Compound & Symmetry & Functional & Remark & Formation enthalpy [eV per atom] \\
\hline
ordered AlP0.8As0.2 & R-3m, no. 166 & rVV10 & doubtful: it includes the strain energy of another functional's geometry & -0.26 \\
SrAg2SiS3Se & P1, no. 1 & DFT-PBEsol & - & -0.84 \\
SmAg2Zn & R-3m, no. 166 & DFT (r2SCAN) & - & -0.18 \\
In6Al2N3As5 & R3m, no. 160 & PET-OMat-S (machine-learned potential) & - & -0.03 \\
Li2HgSnSSe3 & Cm, no. 8 & optB88-vdW & - & -0.81 \\
HfMo2N2 & Immm, no. 71 & DFT-PBEsol & - & -0.78 \\
RbAgSiCl6 & P312, no. 149 & DFT (r2SCAN) & - & -1.29 \\
C28H10F8Te4 & P21/c, no. 14 & rVV10 & - & -0.21 \\
Nb3CrC3 & R3m, no. 160 & DFT (r2SCAN) & - & -0.51 \\
NaLuO2 & I41/amd, no. 141 & MACE-MPA-0 (machine-learned potential) & - & -3.01 \\
FrInCu2S2 & C2/m, no. 12 & BEEF-vdW & - & -0.53 \\
VRu4Ge3 & I4/mmm, no. 139 & DFT (r2SCAN) & - & -0.30 \\
Ca2Ir3Sn & R-3m, no. 166 & DFT (r2SCAN) & - & -0.53 \\
PrRhSi & P4/nmm & PET-OMat-S (machine-learned potential) & - & -0.94 \\
GaAl5P4As2 & Cm, no. 8 & DFT (r2SCAN) & - & -0.66 \\
BaCaCd2Bi4 & Imma & DFT (r2SCAN) & - & -0.56 \\
CsTaCl3 & P63/mmc, no. 194 & DFT-PBEsol & - & -1.30 \\
Pd3Au2AgIn2 & R3m, no. 160 & SevenNet-0 (machine-learned potential) & - & -0.33 \\
NaInAsH & P63mc, no. 186 & r2SCAN-L & doubtful: it includes the strain energy of another functional's geometry & -0.35 \\
lithium trichlorostannate (LiSnCl3) & P1, no. 1 & MACE-MPA-0 (machine-learned potential) & - & -1.44 \\
Zr3Au & P4/mmm & r2SCAN+rVV10 & doubtful: it includes the strain energy of another functional's geometry & -0.34 \\
Cd3SnZnSe5 & R3m, no. 160 & PET-OMat-S (machine-learned potential) & - & -0.44 \\
Pb2CdSn2S5 & R-3m & mBEEF & doubtful: it includes the strain energy of another functional's geometry & -0.45 \\
LaIrCu & Imma, no. 74 & DFT (LDA) & doubtful: it includes the strain energy of another functional's geometry & -0.42 \\